Compound, Symmetry, Case, Method, Remark, Electron affinity (EA) [eV], experiment
Al1 P1 S1 Si1, -, "neutral Si vacancy (V_Si) in a sheet, 48-atom simulation cell", DFT-HSE06, doubtful, 5.55, -
ordered Sr0.5Ca0.5AgAs(11-20) surface, P-3m1, slab thickness = 4.5 Å, DFT-r2SCAN, -, 3.14, -
Ag1 Cu1 In2 Se4(100) surface, I-42m, slab thickness = 14.8 Å, HLE16, -, 6.47, -
Bi1 Si1 Te3, -, 2D sheet, PBEsol+D3(BJ), -, 4.08, -
Bi2 Pb2 S5, P-3m1, "2D sheet, layer number N = 1", DFT (LDA), -, 5.53, -
Ca2 S4 Si1(001) surface, Fddd, slab thickness = 11.2 Å, N12, -, 3.07, -
Mn1 O4 Rb1(001) surface, Pnma, slab thickness = 3.8 Å, DFT-HSE06, -, 4.65, -
F6 Mo1 Na1(001) surface, Fm-3m, slab thickness = 4.2 Å, DFT-PBEsol, -, 5.08, -
ordered Sn0.4Ge0.6Se0.2Te0.8(11-20) surface, R3m, slab thickness = 4.3 Å, rev-vdW-DF2, -, 4.06, -
MgGa2Te4, I-42m, "(101) surface, 5.4 Å film", HISS, -, 4.01, -
InGaSb2, Pmc21, "(010) surface, 7.7 Å film", DFT-PBEsol, -, 4.08, -
Br6 Cd1 In1 Tl1(11-20) surface, P312, slab thickness = 14.0 Å, r2SCAN+SOC, -, 4.17, -
BeHgS2, R3m, "(11-20) surface, 3.7 Å film", DFT-PBEsol, -, 3.90, -
LaSeCl, Pnma, "(100) surface, 11.3 Å film", DFT-PBEsol, -, 4.42, -
LaAgPb, P63mc, "(11-20) surface, 4.9 Å film", DFT-r2SCAN, -, 3.62, -
Ge1 N1 Sr2 Zn1(010) surface, P21/m, slab thickness = 3.8 Å, optB88-vdW, -, 2.13, -
ordered InP0.2As0.8(100) surface, Imm2, slab thickness = 8.5 Å, HSE03, -, 3.89, -
KMnCl3, P4/mbm, "(100) surface, 10.3 Å film", DFT-HSE06, not the ground state, 2.69, -
Rh2O3(II)-type Ga2O3(010) surface, -, slab thickness = 10.0 Å, DFT-PBEsol, -, 5.74, Ga2O3 (C2/m): electron affinity 4 eV
ordered Ba0.8Ca0.2Te(11-20) surface, R-3m, slab thickness = 9.6 Å, DFT-HSE06, -, 2.23, -
Br1 H1 S1 Zr1, R3m, "2D sheet, 2L", HSEsol, doubtful, 5.93, -
In1 O4 Ta1(001) surface, C2/m, slab thickness = 13.2 Å, DFT-r2SCAN, -, 5.69, -
beta-TaNO(100) surface, P21/c, slab thickness = 14.7 Å, TASK, -, 4.41, -
GaAl3P2As2, P3m1, "(11-20) surface, 3.9 Å film", DFT-PBEsol, -, 3.82, -